DFT (r2SCAN) gives Cu3WSe4 (P-43m, No. 215) an interband ε2 (0.5 eV) of 8.4, an interband ε2 (0.75 eV) of 1.5, an interband ε2 (1 eV) of 0.99, an interband ε2 (1.25 eV) of 0.09, an interband ε2 (1.5 eV) of 0.01 and an interband ε2 (2 eV) of 3.6.